Calculations on SrMg3Ag2 (P6/mmm) with HSE12 yield a N(E) within ~0.4 eV of E_F of 0.417 states/eV per atom. With r2SCAN+D4, we obtain for the (100) surface of Ba3LaO4 (I4/mmm) (8.0 Å film) a γ_surf of 0.5 J/m2. With HSE06+D3(BJ), we obtain for a Sb-on-Mo substitution (site 2 of 2) in orthorhombic WTiMo2S8 (Pmm2) (1 of 4 replaced) (remark: doubtful: it includes the strain energy of another functional's geometry) a substitution energy E_sub of 4.3 eV. With PBEsol+D3(BJ), we obtain for orthorhombic Sr2Ga3 (Fdd2) (remark: doubtful: it includes the strain energy of another functional's geometry) an E_f of -0.5 eV per atom. Calculations on a (0 1 0) slab of orthorhombic Pd4Cu5 (Immm) (film thickness 8.0 Å) with TASK yield a N(E) within ~0.2 eV of E_F of 0.522 states/eV per atom. With rMS-RPBEl, we obtain for tetragonal NpOI (P4/nmm) a net magnetic moment μ of 1.3 μ_B/atom. Calculations on ZrSn3S7Se (Pm) with GW (G0W0 from PBE) yield a calculated smallest direct gap of 1.611 eV. Calculations on a (1 1 0) slab of tetragonal MnAlSi (I4mm) (film thickness 4.2 Å) with GGA-PBEsol yield a largest single-site spin moment (m_max) of 1.938 μ_B. With B3LYP, we obtain for Ca2SnSiO6 (C2/m) a θ_D from the mean sound velocity of 644.2 K. Calculations on a (1 1 0) slab of orthorhombic In2AlP3 (Cmc2_1) (film thickness 8.0 Å) with HSE12 yield an electron affinity χ of 3.3 eV. With GGA-PBEsol, we obtain for rhombohedral FrYS2 (R-3m) an elastic tensor component C44 of 26.51 GPa, a Hill-averaged Poisson ratio of 0.251, a polycrystalline P-wave velocity of 3.881 km/s, an isotropic aggregate V_S of 2.239 km/s and a θ_D from the mean sound velocity of 241.8 K. With r²SCAN, we obtain for the (101) surface of Sn4SbAs2 (I-42m) (15.7 Å film) a mean distance to the closest neighbouring atom of 2.725 Å, a film thickness (nucleus to nucleus) of 14.87 Å and a minimum interatomic distance of 2.648 Å. Calculations on a (1 0 0) slab of orthorhombic Cs2SnBrI3 (Immm) (film thickness 14.4 Å) with HSE yield a calculated smallest direct gap of 1.785 eV. With r²SCAN, we obtain for a neutral vacant Cd site (site 2 of 3) in tetragonal MgCd6ZnSe8 (P-42m) (simulation box of 32 atoms) (remark: doubtful: the moment doesn't fit the electron count, so bands are partly filled on this k-mesh) a calculated widest gap in the density of states around E_F of 1.258 eV and a calculated energy gap between occupied and unoccupied states of 0.000 eV. With GGA-PBEsol, we obtain for NiCo3Al4 (Cmmm) a N(E) within ~0.4 eV of E_F of 0.560 states/eV per atom. With MGGAC, we obtain for Cs2KRbTe6 (Cm) (remark: doubtful) a harmonic mean of the directional hole effective masses of 1.597 m0. Calculations on a neutral P-on-As antisite defect (site 2 of 3) in monoclinic GaAl5P3As3 (Pm) (supercell size: 24 atoms, reference: pure elements) with SevenNet-l3i5 (machine-learned potential) yield an E_form of -0.3 eV. Calculations on a (1 0 0) slab of orthorhombic Ti4Al (Imma) (film thickness 6.6 Å) with GGA-PBEsol yield a γ_surf of 2.1 J/m2. With GGA-PBEsol, we obtain for a neutral vacant W site in monoclinic K2WO3S (C2/m) (supercell size: 28 atoms, reference: pure elements) an E_form of 3.5 eV. Calculations on a (11-20) slab of hexagonal LaSeF (P6_3/mmc) (film thickness 8.4 Å) with HSE yield an E_vac − E_VBM of 5.5 eV. Calculations on a (10-10) film of Hf6AgSb2 (about 13 Å thick (on the ordered crystal's own axes), with Sc for the outermost Hf) with HSEsol yield a WF of 3.7 eV. Calculations on a Na-on-Rb substitution in orthorhombic Rb2MnSe2 (Ibam) (1 of 12 replaced) with PBEsol+DMFT (remark: not the ground state) yield a largest paramagnetic-state d-shell local moment at long times of 4.793 μ_B and a largest instantaneous d-shell magnetic moment of 4.815 μ_B. Calculations on a 2D sheet of orthorhombic CoTeI (Pmmn) (thickness 1 layer) with r2SCAN+rVV10 yield a cleavage energy E_cl of 0.3 J/m2. With mBEEF, we obtain for a neutral Ca vacancy (site 1 of 2) in Ca4HfNb3N8 (R-3m) (32-atom cell, from the pure elements) (remark: doubtful: it includes the strain energy of another functional's geometry) an E_form of 2.1 eV. Calculations on a (11-20) slab of rhombohedral CoCu2Al (R3m) (film thickness 3.9 Å) with GGA-PBEsol yield a γ_surf of 1.9 J/m2. Calculations on triclinic Hf3TiSe8 (P1) with HSE yield a calculated bandgap of 1.1 eV. Calculations on a Ge-on-P substitution in tetragonal Zn2SnSiP4 (I-4) (1 of 16 replaced) with r²SCAN yield a lattice parameter a of 5.504 Å, a cell parameter along the c axis of 11.02 Å, an average of the 4 shortest interatomic distances from the doping site of 2.464 Å and a per-atom volume change ΔV/V_0 of 0.791 %. With RPA@r2SCAN, we obtain for cubic Ga4As3N (Pm-3m) a mixing enthalpy with respect to Fm-3m GaN and Fm-3m GaAs of 369.2 meV atom⁻¹. With GGA-PBEsol, we obtain for a Sb-on-Y substitution in hexagonal YSi2 (P6/mmm) (1 of 8 replaced) a N(E) within ~0.4 eV of E_F of 0.522 states/eV per atom. With r²SCAN, we obtain for a Mn-on-Fe substitution in rhombohedral Zr2VFe3 (R-3m) (1 of 12 replaced) (remark: doubtful) a N(E) within ~0.4 eV of E_F of 0.795 states/eV per atom, a spin polarization around the Fermi energy of 5.27 %, a total magnetic moment per cell of 13.26 μ_B and a largest single-site spin moment (m_max) of 2.330 μ_B. With GGA-PBEsol, we obtain for a (1 1 0) slab of tetragonal Ni3Fe (P4/mmm) (film thickness 7.0 Å) a γ_surf of 2.7 J/m2. With r²SCAN, we obtain for the (11-20) surface of ZrCuGa (P-6m2) (8.3 Å film) (remark: doubtful: the cells may differ in a second way, such as a distortion that only some of them made, so their differences needn't come from the stated change) a N(E) within ~0.2 eV of E_F of 0.789 states/eV per atom.